First-principles data

DFT-r2SCAN run on PtAu₅ (space group No. 12) finished: second-order elastic constant C46 = -8.8 GPa
DFT-r2SCAN run on Ni₃TeSe (space group No. 11) finished: second-order elastic constant C11 = 135 GPa, second-order elastic constant C12 = 51.9 GPa, second-order elastic constant C13 = 61.2 GPa, second-order elastic constant C22 = 147 GPa, second-order elastic constant C23 = 58.1 GPa, second-order elastic constant C33 = 143 GPa
r2SCAN+rVV10 run on Y₆BiAs₂Te₃ (space group No. 12) finished: second-order elastic constant C46 = -9.9 GPa
r2SCAN+U run on NaVH₃BP₂O₁₀ (space group No. 15) finished: second-order elastic constant C11 = 104 GPa, second-order elastic constant C12 = 26.0 GPa, second-order elastic constant C13 = 24.0 GPa, second-order elastic constant C22 = 116 GPa, second-order elastic constant C23 = 72.2 GPa, second-order elastic constant C33 = 144 GPa
DFT-r2SCAN run on MgAg₃Zn₂ (space group No. 123) finished: second-order elastic constant C11 = 105 GPa, second-order elastic constant C12 = 87.9 GPa, second-order elastic constant C13 = 81.0 GPa, second-order elastic constant C33 = 109 GPa, second-order elastic constant C44 = 59.5 GPa, second-order elastic constant C66 = 61.9 GPa
DFT-r2SCAN run on Ta₃AsP₆O₂₄ (space group No. 146) finished: second-order elastic constant C15 = 1.9 GPa
r2SCAN+rVV10 run on ammonium aluminium borohydride (space group No. 70) finished: second-order elastic constant C11 = 17.4 GPa, second-order elastic constant C12 = 7.5 GPa, second-order elastic constant C13 = 9.9 GPa, second-order elastic constant C22 = 12.7 GPa, second-order elastic constant C23 = 13.9 GPa, second-order elastic constant C33 = 23.5 GPa
DFT-r2SCAN run on LaHfGe₃ (space group No. 194) finished: second-order elastic constant C11 = 194 GPa, second-order elastic constant C12 = 62.3 GPa, second-order elastic constant C13 = 49.3 GPa, second-order elastic constant C33 = 163 GPa, second-order elastic constant C44 = 57.9 GPa
DFT-r2SCAN run on Y₅Pt₂In₄ (space group No. 55) finished: second-order elastic constant C44 = 43.7 GPa, second-order elastic constant C55 = 53.4 GPa, second-order elastic constant C66 = 42.8 GPa
DFT-r2SCAN run on Ti₂Ir₃In (space group No. 123) finished: second-order elastic constant C11 = 377 GPa, second-order elastic constant C12 = 110 GPa, second-order elastic constant C13 = 155 GPa, second-order elastic constant C33 = 315 GPa, second-order elastic constant C44 = 82.8 GPa, second-order elastic constant C66 = 76.4 GPa
r2SCAN+rVV10 run on Sr3YS4 (space group Cmmm) finished: second-order elastic constant C11 = 117 GPa, second-order elastic constant C12 = 20.1 GPa, second-order elastic constant C13 = 58.6 GPa, second-order elastic constant C22 = 157 GPa, second-order elastic constant C23 = 18.6 GPa, second-order elastic constant C33 = 117 GPa
DFT-r2SCAN run on Cu₃Ga₂(SeO₃)₆ (space group No. 14) finished: second-order elastic constant C44 = 44.1 GPa, second-order elastic constant C55 = 28.1 GPa, second-order elastic constant C66 = 29.6 GPa, second-order elastic constant C15 = -3.3 GPa, second-order elastic constant C25 = 6.2 GPa, second-order elastic constant C35 = -7.4 GPa
DFT-r2SCAN run on DyBi₂O₄Cl (space group No. 123) finished: second-order elastic constant C11 = 182 GPa, second-order elastic constant C12 = 97.5 GPa, second-order elastic constant C13 = 31.9 GPa, second-order elastic constant C33 = 90.9 GPa, second-order elastic constant C44 = 23.4 GPa, second-order elastic constant C66 = 92.5 GPa
r2SCAN+rVV10 run on Bi₂ZnF₁₂ (space group No. 2) finished: second-order elastic constant C24 = 2.1 GPa, second-order elastic constant C25 = -1.9 GPa, second-order elastic constant C26 = -1.0 GPa, second-order elastic constant C34 = 1.0 GPa, second-order elastic constant C35 = 1.8 GPa, second-order elastic constant C36 = -1.7 GPa
r2SCAN+rVV10 run on Sr₄SnSe₅ (space group No. 79) finished: second-order elastic constant C16 = -14.1 GPa
DFT-r2SCAN run on ZrTi₂Ni₂Pd₂As₄ (space group No. 6) finished: second-order elastic constant C44 = 70.9 GPa, second-order elastic constant C55 = 59.6 GPa, second-order elastic constant C66 = 70.4 GPa, second-order elastic constant C15 = 3.6 GPa, second-order elastic constant C25 = 0.1 GPa, second-order elastic constant C35 = 3.9 GPa
r2SCAN+rVV10 run on wurtzite HgSe (space group P63mc) finished: second-order elastic constant C11 = 69.9 GPa, second-order elastic constant C12 = 48.1 GPa, second-order elastic constant C13 = 39.6 GPa, second-order elastic constant C33 = 82.5 GPa, second-order elastic constant C44 = 10.3 GPa
DFT-r2SCAN run on Ca2Ru2BP2 (space group C2/m) finished: second-order elastic constant C46 = -5.0 GPa
DFT-r2SCAN run on YMoRu (space group No. 74) finished: second-order elastic constant C44 = 41.9 GPa, second-order elastic constant C55 = 34.1 GPa, second-order elastic constant C66 = 25.9 GPa
r2SCAN+U run on FeUO4 (space group Pca21) finished: second-order elastic constant C11 = 225 GPa, second-order elastic constant C12 = 112 GPa, second-order elastic constant C13 = 91.3 GPa, second-order elastic constant C22 = 178 GPa, second-order elastic constant C23 = 101 GPa, second-order elastic constant C33 = 165 GPa
DFT-r2SCAN run on AuZnGa (space group No. 216) finished: second-order elastic constant C11 = 107 GPa, second-order elastic constant C12 = 93.6 GPa, second-order elastic constant C44 = 17.4 GPa
DFT-r2SCAN run on VFe₄Ni₃ (space group No. 71) finished: second-order elastic constant C11 = 211 GPa, second-order elastic constant C12 = 193 GPa, second-order elastic constant C13 = 148 GPa, second-order elastic constant C22 = 270 GPa, second-order elastic constant C23 = 114 GPa, second-order elastic constant C33 = 263 GPa
DFT-r2SCAN run on Zr₂Rh₂Ga₃ (space group No. 12) finished: second-order elastic constant C46 = -6.0 GPa
r2SCAN+rVV10 run on C₇H₄CdN₄O₃ (space group No. 14) finished: second-order elastic constant C46 = 4.7 GPa